| Crystal | Symmetry | Functional | net magnetic moment μ [μ_B/atom] |
|---|---|---|---|
| LaCo3Cu2 | P6/mmm, #191 | LDA | 0.58 |